With SCAN, we obtain for tetragonal SrRh2SiGe in P4/nmm, no. 129 (remark: doubtful: it includes the strain energy of another functional's geometry) an E − E(Cm) of 84.47 meV per atom.